Computed values

DFT (r2SCAN) predicts that an O atom (bonded to 1 In, 1 Ga and 1 Zn at 1.91 to 2.04 Å) in amorphous InGaZnO4 quenched at 270 K/ps (defect-free, quenched sample 3) (remark: such values missed their lab check; a learned potential made the glass) has a ¹⁷O NMR quadrupolar coupling parameter C_Q of 5.62 MHz and a ηQ of 0.47.